r2SCAN predicts that monoclinic Zr3SnO8(10-1) [P2] has an ionization energy (IE) calculated with a semilocal XC functional of 6.77 eV and a depth of the conduction band minimum below the vacuum level in semilocal DFT of 2.60 eV.

r2SCAN gives the (30-31) surface of YPt2Zn3 [P6/mmm] a workfunction of 3.90 eV.